DFT results

Formula	Space group	Case	Method	Result
BaAl2O4	P6322	electrons	r2SCAN+SOC	thermoelectric power at 900 K and a carrier density of 1e+18 cm⁻³ -542 uV/K; thermoelectric power at 900 K and a carrier density of 1e+19 cm⁻³ -345 uV/K; thermoelectric power at 900 K and a carrier density of 1e+20 cm⁻³ -162 uV/K
zinc blende boron phosphide	-	conduction electrons	HSE06+SOC	thermoelectric power at 900 K and a carrier density of 1e+18 cm⁻³ -671 uV/K; thermoelectric power at 900 K and a carrier density of 1e+19 cm⁻³ -473 uV/K; thermoelectric power at 900 K and a carrier density of 1e+20 cm⁻³ -278 uV/K; thermoelectric power at 900 K and a carrier density of 1e+21 cm⁻³ -113 uV/K
rhombohedral cesium lead fluoride	-	conduction electrons	HSE06+SOC	thermoelectric power at 900 K and a carrier density of 1e+18 cm⁻³ -586 uV/K; thermoelectric power at 900 K and a carrier density of 1e+19 cm⁻³ -389 uV/K; thermoelectric power at 900 K and a carrier density of 1e+20 cm⁻³ -196 uV/K; thermoelectric power at 900 K and a carrier density of 1e+21 cm⁻³ -59 uV/K
GaAl2Te3	C2/m	holes	r2SCAN+SOC	thermoelectric power at 900 K and a carrier density of 1e+18 cm⁻³ 643 uV/K; thermoelectric power at 900 K and a carrier density of 1e+19 cm⁻³ 445 uV/K; thermoelectric power at 900 K and a carrier density of 1e+20 cm⁻³ 251 uV/K; thermoelectric power at 900 K and a carrier density of 1e+21 cm⁻³ 87 uV/K